DFT results

Calculations on a dysprosium substitutional on zinc (Dy_Zn) in As1 P1 Si1 Zn1 (Cc) (in the growth that favours it most) with r²SCAN with HSE06 band edges yield a formation energy with Fermi level at valence band top (charge +1) of 1.70 eV, a formation energy with Fermi level at valence band top (charge 0) of 3.47 eV and a formation energy with Fermi level at valence band top (charge -1) of 5.27 eV.